near-interfacial V_O with a neighboring 2 O → 2 N substitution in the a-SiO₂/a-InGaZnO₄ stack (model 2), 0.4 Å deep in a-SiO₂, measured from interface 1 by HISS (remark: one site in one model; a metastable level in HSE06; the same calculation in HSE06 missed its lab check) → thermodynamic transition level ε(-1/-2) relative to the valence band maximum of amorphous InGaZnO₄ 3.49 eV